Simulation summary

1. monoclinic Si2GeO6 (space group C2), +1.6% biaxial strain in the (001) plane: PBEsol strain-induced change in total energy 1.216 meV/atom, mean in-plane stress σ_∥ (positive = tensile) 1.154 GPa
2. CdHgS2 (space group P3m1): PET-OMAD-S (machine-learned potential) V/N 25.0 Å3/atom
3. tetragonal InYAl2N4 (space group P-42m): r2SCAN+rVV10 hole effective mass (harmonic mean over directions) 1.314 m_0
4. trigonal MgSn2Zn5Te8 (space group P3m1): PBEsol (remark: doubtful: it includes the strain energy of another functional's geometry) heat of formation -0.30 eV/atom
5. monoclinic Sn5Ge3 (space group Cm), Cm order with 75% unlike pairs: GFN1-xTB (tight binding) V/N 29.6 Å3/atom
6. rhombohedral Zn5S2Se2Te (space group R3m), -0.8% biaxial strain in the (0001) plane: LDA calculated smallest direct gap 0.175 eV
7. SnSTe, ultrathin sheet: RPBE (remark: doubtful) work function φ 4.83 eV
8. hexagonal CrFeNi2P2 (space group P-62m), +1.5% biaxial strain in the (0001) plane: PBE net spin moment 0.62 μB/atom
9. hexagonal WN (space group P63/mmc): SCAN DOS within ~0.2 eV of E_F 0.374 states/eV per atom
10. hexagonal Y4Co16B3C (space group P-6m2): PBE heat of formation -0.26 eV/atom
11. orthorhombic Cs2Ba2Cl3I3 (space group Pmmm), on the lattice of Cs2Pb2Cl3I3: r2SCAN calculated smallest direct gap 4.288 eV
12. orthorhombic ScPb2TaO6 (space group Amm2): LDA (remark: doubtful: it includes the strain energy of another functional's geometry) heat of formation -2.65 eV/atom
13. monoclinic Na2Zn2O3 (space group P21/c), -2.4% biaxial strain in the (100) plane: r2SCAN hole effective mass (harmonic mean over directions) 0.798 m_0
14. rhombohedral Zr3Si3N8 (space group R3), -4.5% biaxial strain in the (0001) plane, other dimensions held: MACE-MPA-0 (machine-learned potential) strain-induced change in total energy 54.80 meV/atom, mean in-plane stress σ_∥ (positive = tensile) -18.94 GPa
15. orthorhombic ScTaO4 (space group Pnc2): MACE-MPA-0 (machine-learned potential) bulk modulus B 161 GPa
16. trigonal Re2SSe2Te (space group P3m1): PBE+D3(BJ) V/N 19.7 Å3/atom